{"formula": "Cr2FeN", "sg": "P63/mmc", "xc": "PET-OMat-S (machine-learned potential)", "elastic stiffness c44 [GPa]": 38.80, "Voigt-Reuss-Hill Poisson ratio ν_VRH": 0.401, "longitudinal wave velocity of the polycrystalline aggregate [km/s]": 6.221, "shear sound speed (polycrystalline) [km/s]": 2.532, "Debye temperature (elastic) [K]": 396.0}
{"formula": "orthorhombic Mg4SSe2Te", "sg": "C222", "xc": "optPBE-vdW", "remark": "doubtful: it includes the strain energy of another functional's geometry", "E_form [eV atom⁻¹]": -1.29}
{"formula": "tetragonal Y5NiSe4", "sg": "I4/m", "xc": "MACE-MPA-0 (machine-learned potential)", "elastic stiffness c44 [GPa]": 28.64, "Voigt-Reuss-Hill Poisson ratio ν_VRH": 0.254, "longitudinal wave velocity of the polycrystalline aggregate [km/s]": 4.518, "shear sound speed (polycrystalline) [km/s]": 2.594, "Debye temperature (elastic) [K]": 296.4}
{"formula": "monoclinic TaWV2C4", "sg": "C2/m", "xc": "PBEsol+DMFT", "highest long-lived on-site d-electron moment in the paramagnetic (PM) phase [μ_B]": 0.133, "largest unscreened (instantaneous) d-shell local moment [μ_B]": 1.752, "effective mass enhancement": 1.138}